Task: estimate the r2SCAN meta-GGA result for Nb₆Cr₅Ni (Immm).
Answer: first-shell Ni bond distance (max.) 2.693 angstrom

Task: estimate the r2SCAN meta-GGA result for NbNi (Pmma) (+2.4% uniaxial strain along [001]).
Answer: first-shell Ni bond distance (max.) 2.923 angstrom and average strain perpendicular to the loading direction -0.770 %